DFT results

Formula & Symmetry & Theory & Remark & Enthalpy of formation [eV/atom] \\
\hline
NbMoS$_4$ & Pmmn & r²SCAN+D3(BJ) & - & -1.15 \\
K$_3$Sb$_2$ & C2/c & DFT-PBEsol & - & -0.39 \\
Hg8Se3STe4 & C2 & DFT-PBEsol & - & -0.16 \\
SrZn3 & C2/m & BEEF-vdW & doubtful: it includes the strain energy of another functional's geometry & -0.20 \\
Zn$_4$Si$_3$GeO$_{12}$ & R3 & SCAN+rVV10 & doubtful: it includes the strain energy of another functional's geometry & -2.22 \\
TaSe$_2$H & R3m & rev-vdW-DF2 & - & -0.75 \\
ThOHCl & R-3m & DFT (LDA) & doubtful: it includes the strain energy of another functional's geometry & -2.61 \\
BaSrCuGe & R3m & DFT-PBEsol & - & -0.36 \\